compound & space group & observed & method & result \\
\hline
Ge1 P1 & No. 216 & Ge1 P1 (tetragonal high-pressure phase (distorted NaCl), quenched, I4mm): density 4.9 g/cm³ (X-ray density) & r²SCAN+rVV10 & volumetric mass density 3.90 g/cc; energy above the convex hull of competing phases 354 meV/atom; atomization energy per atom 3.47 eV/atom; DOS at E_F 1.00 per eV per atom \\
LuIrF6 & R-3 & - & PBE & volumetric mass density 6.04 g/cc; energy above the convex hull of competing phases 46 meV/atom; atomization energy per atom 4.93 eV/atom \\
Pt2 Rh1 Sc3 Sn3 & No. 189 & - & r2SCAN & volumetric mass density 9.51 g/cc; energy above the convex hull of competing phases -27 meV/atom; atomization energy per atom 5.36 eV/atom; DOS at E_F 0.28 per eV per atom \\
Mo1 P4 Ru1 V2 & No. 42 & - & r2SCAN & volumetric mass density 6.43 g/cc; atomization energy per atom 5.07 eV/atom; DOS at E_F 0.543 per eV per atom \\
O2 V1 & No. 8 & O2 V1 (P21/c): density 4.65 g/cm³ & r²SCAN+U & volumetric mass density 4.75 g/cc \\
Cs4 Cu1 O3 & No. 12 & - & r2SCAN & volumetric mass density 4.80 g/cc; energy above the convex hull of competing phases 93 meV/atom; atomization energy per atom 2.95 eV/atom; DOS at E_F 0.09 per eV per atom \\
Gd1 Tc4 Zr1 & No. 164 & - & r2SCAN & volumetric mass density 9.99 g/cc; energy above the convex hull of competing phases 11 meV/atom; atomization energy per atom 6.00 eV/atom; DOS at E_F 1.06 per eV per atom \\
Cr1 Rh2 Sb1 & No. 139 & - & r2SCAN & volumetric mass density 10.34 g/cc; energy above the convex hull of competing phases -26 meV/atom; atomization energy per atom 4.59 eV/atom; DOS at E_F 0.56 per eV per atom \\
Cr1 F6 Mg1 Rb2 & No. 65 & - & r²SCAN+U & volumetric mass density 4.20 g/cc; energy above the convex hull of competing phases 30 meV/atom \\
Cl1 Hg1 & No. 14 & Cl1 Hg1 (tetragonal, I4/mmm): density 7.16 g/cm³ (298 K) & r²SCAN+rVV10 & volumetric mass density 7.54 g/cc \\
Ba1 Nb2 O6 & No. 51 & Ba1 Nb2 O6 (orthorhombic): density 5.44 g/cm³ (298 K) & r2SCAN & volumetric mass density 5.48 g/cc; energy above the convex hull of competing phases 36 meV/atom; atomization energy per atom 6.63 eV/atom \\
V2O5 & C2/m & V2O5 (Pmmn): density 3.357 g/cm³, cohesive energy 5.6292 eV per atom (0 K) & r²SCAN+rVV10 & volumetric mass density 3.33 g/cc; energy above the convex hull of competing phases 81 meV/atom; atomization energy per atom 5.86 eV/atom \\